First-principles data

| formula | space group | theory | electron spin polarization in an energy window around E$_{F}$ [%] | largest atomic spin magnetic moment [μ_B] |
|---|---|---|---|---|
| CeTi2Ga2Sb | P4mm | GGA-PBE | 49.44 | 0.617 |